Computed values

- BaPdIrO6 (space group P312): DFT-r2SCAN volume 15.2 Å³/atom
- La6Ge2C (space group P21/c): DFT-r2SCAN volume 30.6 Å³/atom
- LiBiMnF6 (space group P-31c): r2SCAN+U volume 13.4 Å³/atom
- Sm2Rh3Ge (space group R-3m): DFT-r2SCAN volume 18.1 Å³/atom
- Fe6Zn2C (space group P4/mmm): DFT-r2SCAN volume 11.5 Å³/atom
- Sr6TiIr2O12 (space group C2/m): DFT-r2SCAN volume 13.7 Å³/atom
- BaCaSb (space group P4/nmm): r2SCAN+rVV10 volume 36.9 Å³/atom
- CoNi2Sn4 (space group R-3m): DFT-r2SCAN volume 18.4 Å³/atom
- Mg3Au2 (space group I4/mmm): DFT-r2SCAN volume 18.2 Å³/atom
- CaMgAu4 (space group P6/mmm): DFT-r2SCAN volume 20.8 Å³/atom
- Rb3Ho3PaS8 (space group R-3m): r2SCAN+rVV10 volume 28.6 Å³/atom
- Y6As5Se (space group C2/m): DFT-r2SCAN volume 24.6 Å³/atom
- BaLaMg2Co (space group P4/mmm): DFT-r2SCAN volume 28.9 Å³/atom
- La4Ru2Cu (space group Cm): DFT-r2SCAN volume 27.3 Å³/atom
- Fr2NbAt6 (space group I4/mmm): r2SCAN+rVV10 volume 46.1 Å³/atom
- Ca3SiN3H (space group C2/c): DFT-r2SCAN volume 13.9 Å³/atom
- TiMn2Ir3 (space group Cmmm): DFT-r2SCAN volume 14.4 Å³/atom
- PaRh3H (space group Pm-3m): DFT-r2SCAN volume 13.5 Å³/atom
- La8Po3O8Se (space group P4/mmm): DFT-r2SCAN volume 22.6 Å³/atom
- Mg3Ir2In2 (space group R-3m): DFT-r2SCAN volume 18.7 Å³/atom
- Y3Cu8Zn (space group R3m): DFT-r2SCAN volume 15.8 Å³/atom
- NaPdF6 (space group R-3): DFT-r2SCAN volume 13.6 Å³/atom
- Fe6SiB2 (space group Immm): DFT-r2SCAN volume 10.0 Å³/atom
- Y2Ta4Zn3C3 (space group C2/c): DFT-r2SCAN volume 15.6 Å³/atom